Calculated properties

| Compound | Space group | Case | Theory | Remark | Result |
|---|---|---|---|---|---|
| MgHf23C12N12 | Pm | - | r2SCAN | - | shear modulus 196 GPa; Young's modulus 469 GPa |
| Ga$_3$Zr$_6$Si | Amm2 | - | r2SCAN | - | shear modulus 80 GPa; Young's modulus 196 GPa |
| V$_2$AlO$_4$ | Imma | - | r2SCAN | - | formation energy -2.82 eV/atom |
| Pd$_8$TaTi$_5$ | P4mm | spin polarisation off | r2SCAN | - | density 9.65 g/cm³; cohesive energy 5.12 eV/atom; states at Fermi level 0.732 per eV per atom |
| BaLaH2OCl | P4/nmm | K on Ba's site | the study of a defect (r2SCAN+rVV10, against HSE06's band edges) | - | dopant's formation energy in mid-gap 1.65 eV |
| AlGaMo (001) surface | I4$_1$md | - | r2SCAN | on the Al side of (001), with the saddle 0.62 eV below the gas | barrier to splitting gaseous H2 in r2SCAN 0 eV |
| NdMg2SbO6 | R-3 | - | HSE06 | 4f levels left out | computed least direct gap 5.70 eV; computed band gap with spin-orbit coupling 5.48 eV |
| Mn$_3$CaO$_4$ | Pm-3m | - | r2SCAN+U | - | formation energy -2.27 eV/atom |
| Zr$_2$InLiS$_6$ | I4$_1$/amd | - | r2SCAN+rVV10 | - | volume 22.3 Å³/atom |
| CaCdBe(SO4)F4 | Pmma | - | r2SCAN | - | density 3.52 g/cm³; energy above competing phases 40 meV/atom; cohesive energy 4.72 eV/atom |
| WPb$_{12}$NaS$_{14}$ | R-3 | - | r2SCAN+rVV10 | the magnetic order is undecided | magnetic moment 0.11 μB/atom |
| Ac$_3$GeS$_2$ | I4/mmm | - | r2SCAN | - | shear modulus 35 GPa; Young's modulus 90 GPa |